Simulation summary

amorphous In-Ga oxide (In:Ga = 1:1), O atom (bonded to 2 In and 1 Ga at 1.82 to 2.16 Å), defect-free, quenched sample 2; r²SCAN with semicore states (remark: such values missed their lab check; a learned potential made the glass); ¹⁷O NMR quadrupolar coupling parameter C_Q: 5.12 MHz
amorphous mixed oxide of indium, gallium and zinc in the atomic proportions 3:1:2, O atom (bonded to 4 In; 2.83 Å from the defect) at interstitial H (charge -1; as H on metal; nearest metals In at 1.8 Å, In at 2.0 Å, In at 2.8 Å, In at 3.0 Å and In at 3.4 Å); r²SCAN (remark: such values missed their lab check; a learned potential made the glass; usually not the lowest form at this charge; includes a lasting rearrangement of the glass; the sign means little, as η is near 1); ¹⁷O NMR quadrupolar coupling parameter C_Q: -2.50 MHz; ηQ: 0.99
amorphous gallium zinc oxide with an atomic Ga:Zn ratio of 2:1, O atom (bonded to 3 Ga; 3.07 Å from the defect) at an O vacancy (charge 0; the missing O was bonded to 3 Ga; nearest metals Ga at 1.4 Å, Ga at 1.6 Å, Ga at 2.3 Å, Zn at 3.2 Å and Ga at 3.3 Å); r²SCAN (remark: such values missed their lab check; a learned potential made the glass); ¹⁷O NMR quadrupolar coupling parameter C_Q: 5.90 MHz; ηQ: 0.46
amorphous In-Ga-Zn oxide (In:Ga:Zn = 2:1:2), O atom (bonded to 1 In, 2 Ga and 1 Zn; 3.73 Å from the defect) at interstitial H (charge +1; as a hydroxyl; nearest metals Ga at 2.3 Å, Zn at 2.4 Å, Ga at 2.5 Å, Ga at 2.9 Å and In at 3.3 Å); HSE06 on r²SCAN geometries (remark: such values missed their lab check; a learned potential made the glass; includes a lasting rearrangement of the glass); ¹⁷O NMR quadrupolar coupling parameter C_Q: 3.49 MHz
amorphous InGaZnO4, O atom (bonded to 1 In, 1 Ga and 1 Zn; 3.13 Å from the defect) at an O vacancy (charge +2; the missing O was bonded to 2 In and 2 Ga; nearest metals Ga at 2.2 Å, In at 2.3 Å, Ga at 2.3 Å, In at 2.7 Å and Zn at 3.0 Å); LAK on r²SCAN geometries (remark: such values missed their lab check; a learned potential made the glass; includes a lasting rearrangement of the glass); ¹⁷O NMR quadrupolar coupling parameter C_Q: 3.73 MHz
amorphous mixed oxide of indium, gallium and zinc in the atomic proportions 10:1:1, O atom (bonded to 2 In and 1 Zn at 2.01 to 2.17 Å), no defects, quench #2; LAK on r²SCAN geometries (remark: such values missed their lab check; a learned potential made the glass); ¹⁷O NMR quadrupolar coupling parameter C_Q: 2.94 MHz
amorphous In-Zn oxide (In:Zn = 5:1), O atom (bonded to 3 In and 1 Zn; 3.25 Å from the defect) at an O vacancy (charge +2; the missing O was bonded to 4 In and 1 Zn; nearest metals Zn at 2.2 Å, In at 2.5 Å, In at 2.6 Å, In at 2.7 Å and In at 2.8 Å); LAK on r²SCAN geometries (remark: such values missed their lab check; a learned potential made the glass); ¹⁷O NMR quadrupolar coupling parameter C_Q: -1.63 MHz
amorphous In-Ga-Zn oxide (In:Ga:Zn = 1:2:1), O atom (of a hydroxyl; neighbours Zn at 2.06 Å (which has 4 O), In at 2.21 Å (5 O), In at 2.37 Å (5 O); H at 0.990 Å; 0.99 Å from the defect) at interstitial H (charge -1; as a hydroxyl; nearest metals Zn at 2.3 Å, Zn at 2.4 Å, Ga at 2.5 Å, In at 2.7 Å and In at 3.0 Å); LAK on r²SCAN geometries (remark: such values missed their lab check; a learned potential made the glass; metals trap two of the electrons, and in HSE06 such forms are almost never as stable as charge +1); ¹⁷O NMR quadrupolar coupling parameter C_Q: -4.85 MHz; ηQ: 0.49
amorphous gallium zinc oxide with an atomic Ga:Zn ratio of 1:1, O atom (bonded to 1 Ga and 2 Zn; 3.11 Å from the defect) at an O vacancy holding one H (charge -1; as H on metal; the missing O was bonded to 2 Ga and 2 Zn; nearest metals Ga at 1.3 Å, Zn at 1.8 Å, Zn at 2.1 Å, Zn at 3.2 Å and Zn at 3.4 Å); HSE06 on r²SCAN geometries (remark: such values missed their lab check; a learned potential made the glass; metals trap two of the electrons, and in HSE06 such forms are almost never as stable as charge +1); ¹⁷O NMR quadrupolar coupling parameter C_Q: 4.81 MHz
amorphous mixed oxide of indium, gallium and zinc in the atomic proportions 2:1:3, O atom (bonded to 1 In, 1 Ga and 1 Zn; 2.54 Å from the defect) at an O vacancy (charge 0; the missing O was bonded to 1 In, 1 Ga and 2 Zn; nearest metals Ga at 1.7 Å, In at 1.9 Å, Zn at 2.0 Å, Zn at 2.6 Å and Ga at 2.8 Å); HSE06 on r²SCAN geometries (remark: such values missed their lab check; a learned potential made the glass; it may ionize in a larger cell); ¹⁷O NMR quadrupolar coupling parameter C_Q: 5.39 MHz
amorphous mixed oxide of indium, gallium and zinc in the atomic proportions 5:1:6, O atom (neighbours Zn at 2.01 Å (which has 5 O), In at 2.12 Å (6 O), In at 2.17 Å (6 O), In at 2.23 Å (5 O); 2.52 Å from the defect) at an O vacancy holding two H (charge 0; as two H on metals; the missing O was bonded to 1 In, 1 Ga and 1 Zn; nearest metals Zn at 1.9 Å, Ga at 1.9 Å, In at 2.3 Å, Zn at 3.4 Å and Zn at 3.5 Å); r²SCAN (remark: such values missed their lab check; a learned potential made the glass); ¹⁷O NMR quadrupolar coupling parameter C_Q: -1.51 MHz; ηQ: 0.26
amorphous mixed oxide of indium, gallium and zinc in the atomic proportions 2:1:1, O atom (bonded to 2 In and 2 Zn; 3.73 Å from the defect) at an O vacancy (charge 0; the missing O was bonded to 3 In and 1 Zn; nearest metals In at 1.8 Å, In at 2.0 Å, Zn at 2.1 Å, In at 2.6 Å and Ga at 3.3 Å); HSE06 on r²SCAN geometries (remark: such values missed their lab check; a learned potential made the glass); ¹⁷O NMR quadrupolar coupling parameter C_Q: -1.64 MHz
amorphous In-Ga-Zn oxide (In:Ga:Zn = 5:1:3), O atom (bonded to 1 In, 1 Ga and 2 Zn; 3.12 Å from the defect) at interstitial H (charge +1; as a hydroxyl; nearest metals Zn at 2.4 Å, In at 2.5 Å, In at 2.8 Å, In at 3.0 Å and In at 3.1 Å); LAK on r²SCAN geometries (remark: such values missed their lab check; a learned potential made the glass); ¹⁷O NMR quadrupolar coupling parameter C_Q: -1.57 MHz
amorphous gallium zinc oxide with an atomic Ga:Zn ratio of 5:1, O atom (bonded to 3 Ga and 1 Zn at 1.96 to 2.15 Å), no defects, quench #1; HSE06 on r²SCAN geometries (remark: such values missed their lab check; a learned potential made the glass); ¹⁷O NMR quadrupolar coupling parameter C_Q: 2.49 MHz
amorphous Ga2O3, O atom (bonded to 4 Ga; 2.21 Å from the defect) at an O vacancy holding two H (charge 0; as two H on metals; the missing O was bonded to 3 Ga; nearest metals Ga at 1.7 Å, Ga at 1.9 Å, Ga at 2.1 Å, Ga at 2.9 Å and Ga at 3.2 Å); LAK on r²SCAN geometries (remark: such values missed their lab check; a learned potential made the glass); ¹⁷O NMR quadrupolar coupling parameter C_Q: 3.57 MHz
amorphous In-Ga-Zn oxide (In:Ga:Zn = 1:4:1), O atom (bonded to 2 Ga and 1 Zn; 3.02 Å from the defect) at an O vacancy holding one H (charge +1; as H on metal; the missing O was bonded to 3 Ga; nearest metals Ga at 1.8 Å, Ga at 2.3 Å, Ga at 2.8 Å, Ga at 3.0 Å and Ga at 3.1 Å); r²SCAN (remark: such values missed their lab check; a learned potential made the glass); ¹⁷O NMR quadrupolar coupling parameter C_Q: 5.12 MHz; ηQ: 0.72